BaYMn4P4 (No. 123), external pressure of 3 GPa | HSE06 | magnetic moment per atom: 1.68 μB per atom
SnS2, sheet, +1.2% biaxial strain in its plane | LDA | electron effective mass m*: 0.36 m0
Ga4N2PAs (Cm) | WC | density of states N(E) averaged over approximately E_F ± 0.2 eV: 0.104 states/eV per atom
Ag2GeSSe2 (No. 36) | HSE06 | calculated smallest direct gap: 1.327 eV
α-nitrogen (N), uniaxial strain ε = -3.6% along [110] | HSE06+D3(BJ) | electron effective mass m*: 1.49 m0
Hf4C3O (No. 166) | LDA (remark: doubtful: it includes the strain energy of another functional's geometry) | formation enthalpy: -1.53 eV per atom
MgAgCl3 (P-31m) | r2SCAN | calculated smallest direct gap: 3.726 eV
Sn4SSe3 (No. 12) | PBEsol | formation enthalpy: -0.45 eV per atom